NbTaTi4Cr2N8 [C2/m]
functional: r2SCAN-L
remark: doubtful: it includes the strain energy of another functional's geometry
energy of mixing from CrTi2NbN4 and CrTi2TaN4 in the P2/m structure: -0.874 meV/atom

H6AsNO4 [I-42d], P substituting for N, 1 in 4
functional: DFT (PBEsol)
remark: doubtful: it relaxed to a cell whose proportions differ from the given one's by over 8%
substitution energy: 3.32 eV

HfCrAl4 [Pmma], neutral Cr vacancy, 24-atom cell
functional: r2SCAN+rVV10
density of states within about 0.4 eV of the Fermi level: 0.464 states/eV per atom
spin polarisation near the Fermi level: -6.70 %
net spin moment of the cell: 6.587 μB
largest spin moment on one atom: 2.313 μB

MgScAu2 [Fm-3m], (110) surface, 11.7 Å film
functional: r2SCAN meta-GGA
mean distance to the nearest neighbour: 2.829 Å
distance between the film's outermost nuclei: 9.460 Å
shortest distance between two atoms: 2.793 Å